With HSE06 hybrid DFT, we obtain for the point defect Ni_Si in 3C-SiC (lowest formation energy configuration for each q) (remark: not checked against measurements) a (0/-1) charge transition level above the VBM at -1.5% hydrostatic volume change of 0.975 eV, a (0/-1) charge transition level above the VBM at +1.5% hydrostatic volume change of 0.921 eV, a charge transition level ε(0/-1) relative to the VBM at -2% biaxial strain in the (001) plane, most favorable defect orientation of 1.007 eV, a charge transition level ε(0/-1) relative to the VBM at +2% biaxial strain in the (001) plane, most favorable defect orientation of 0.886 eV and a Fermi level above E_V at which the stable charge state changes between 0 and -1, for the lowest-energy defect orientation at +1% strain under uniaxial stress along [110] of 0.924 eV.